Calculations on La6RhCo2 (P-31m) with r2SCAN+rVV10 yield a calculated band gap of 0.00 eV.